Calculated properties

formula, space group, system, functional, mean atomic volume [Å³ per atom]
Ni6MoSi6, "P6/mmm, No. 191", (0001) plane strained biaxially by +2.4%, optB86b-vdW, 12